* TiMnAs2 (P-3m1): r2SCAN meta-GGA lowest energy change on exchanging the positions of two dissimilar atoms 0.63 eV
* Dy3SbO3 (C2/m): r2SCAN+rVV10 electron density-of-states effective mass 7.22 mₑ, hole density-of-states effective mass 1.42 mₑ, minimum energy separation to the next conduction band for states near the CBM 0.26 eV, lightest principal electron mass 1.52 mₑ, electron effective mass in the heaviest direction 9.34 mₑ, abs(E_c↑ − E_c↓) 0.00 eV
* oxyvanite (V3O5): r2SCAN meta-GGA G 85 GPa, Young's modulus (Y) 227 GPa
* Cu2MgGeSe4 (I-42m): r2SCAN meta-GGA ΔH_f -0.58 eV per atom
* Ti5Mn4Ag (P4/mmm, #123): r2SCAN meta-GGA bulk modulus 91 GPa
* Sr16Al24SbO48Se3 (F-43m, #216): r2SCAN meta-GGA density 3.23 g/cm³, cohesive energy of the solid 6.04 eV per atom, N(E_F) 0.166 per eV per atom
* MgZnO2 (P3m1, #156), Cu incorporated on the Zn sublattice (CuZn): the study of a defect in HSE06 (with r2SCAN's lattice and size correction) donor level below the CBM (HSE06) 3.11 eV, acceptor transition level of the defect above the valence band maximum (HSE06) 3.10 eV, HSE06 trap depth of the deepest defect level, relative to the nearest band edge 0.44 eV
* Zn3Sb2 (C2/m, #12), (110) surface plane: r2SCAN+rVV10 specific surface energy 0.49 J m⁻²
* TiSnO4 (I41md, #109): HSE06 hybrid DFT computed direct gap E_g^dir 3.44 eV
* LiMg6GaO8 (P4/mmm, #123), (112) surface plane: r2SCAN meta-GGA specific surface energy 2.63 J m⁻²
* CaP (P-62m, #189): HSE06+D3 computed direct gap E_g^dir 1.70 eV, density 2.59 g/cm³, energy relative to the most stable decomposition products -15 meV/atom
* Sc6Ni2In (Immm): r2SCAN meta-GGA density 4.52 g/cm³, energy relative to the most stable decomposition products 3 meV/atom, cohesive energy of the solid 4.38 eV per atom, N(E_F) 0.94 per eV per atom